crystal; symmetry; case; functional; remark; conduction-band effective mass [m_0]; measured
monoclinic As1 B2 Sb1; #8; +3% uniaxial strain along [100], other dimensions held; HSE12s; -; 0.29; -
rhombohedral Na1 S1 Se1 Y1; #160; -; mBJ; -; 0.65; -
CsCrTeO6; P312; at 5 GPa; DFT-r2SCAN; -; 3.18; -
triclinic C22H24S2; #2; at 1.5 GPa; DFT (LDA); -; 4.55; -
SiSn; F-43m; -; rMS-RPBEl; -; 0.14; -
tetragonal Ga2S3 (gallium(III) sulfide); #109; +1% uniaxial strain along [001]; DFT-PBEsol; -; 0.27; -
hexagonal Br3 Ge1 H1; #173; -; HSE06+D3(BJ); -; 0.82; -
monoclinic In1 N4 Sc1 Y2; #12; -; DFT (LDA); -; 0.37; -
monoclinic C28H32CdO9; #5; at 1.5 GPa; r²SCAN+D3(BJ); -; 2.88; -
cubic BaS (barium sulfide); #221; at 6 GPa; GLLB-SC; -; 0.36; -
monoclinic Mg2 O4 Sn1 Zn1; #12; -; DFT-r2SCAN; -; 0.56; -
monoclinic C6H4INO; #4; -; r²SCAN+D3(BJ); doubtful; 2.95; -
monoclinic Ba1 Mg3 O6 Sr2; #5; +3% shear strain between [100] and [010]; r²SCAN+D3(BJ)-ATM+SOC; -; 0.43; -
orthorhombic C3H20N4S10; #42; -; rVV10; -; 1.00; -
tetragonal Al1 In1 Ni2 Ta2; #115; -; r²SCAN+rVV10; doubtful; 0.27; -
tetragonal CaZrO3 (calcium zirconate); #140; -; DFT-r2SCAN; -; 0.84; -
trigonal Cd1 Cl6 Rb1 Sb1; #149; -; BLYP; -; 1.24; -
tetragonal Cd1 Ga1 Li1 Se4 Zn1; #82; +2.25% biaxial strain in the (110) plane; DFT-HSE06; -; 0.17; -
tetragonal Cd2 In1 Li1 Se4; #121; -; DFT-r2SCAN; -; 0.17; -
triclinic C26H18Se2; #2; at 2 GPa; HSE06+D3; doubtful; 6.42; -
orthorhombic C10H4F2O2S; #62; -; DFT (LDA); -; 3.13; -
brookite (titanium dioxide); -; -; DFT-r2SCAN; -; 1.36; TiO2 (anatase, I41/amd): electron mass = 1 m_e (approximate)
iodide of Millon's base (Hg2NI); -; -; DFT-r2SCAN; -; 0.20; -
orthorhombic SO2 (sulfur dioxide); #43; -; DFT-PBEsol; doubtful; 4.95; -
tetragonal Ba1 Cu2 O2; #141; +2% uniaxial strain along [100]; optB88-vdW; -; 0.32; -
NaCl-type strontium oxide; -; +2% biaxial strain in the (110) plane; DFT-r2SCAN; -; 0.52; unstrained SrO (Fm-3m): electron mass = 0.77 m_e (polaron, Hall mobility)
orthorhombic Cs2 Cu2 Sn1 Te4; #21; -; rSCAN; doubtful: the gap is so narrow that the bands may be inverted; 0.20; -
TiSiO4; Cmmm; -; DFT-PBEsol; -; 0.82; -
orthorhombic Na3AsS4 (sodium thioarsenate); #31; -; TASK; doubtful; 2.65; -
monoclinic Ca2SiO4 (dicalcium silicate); #11; -; revTPSS; -; 0.50; -
triclinic C8H6N2O2Se4; #2; -; rVV10; doubtful; 0.79; -
rhombohedral Li1 O6 Sc1 Zr2; #146; -; TASK; -; 2.60; -